First-principles data

Q: What does DFT (PBEsol) give for the indium gallium aluminum sulfide InGa2AlS6 [No. 15]?
A: The Hill shear modulus is 33.05 GPa, the E_VRH is 86.08 GPa, the ν (Hill average) is 0.302, the polycrystalline longitudinal sound velocity is 5.456 km s⁻¹ and the v_t (polycrystal) is 2.905 km s⁻¹.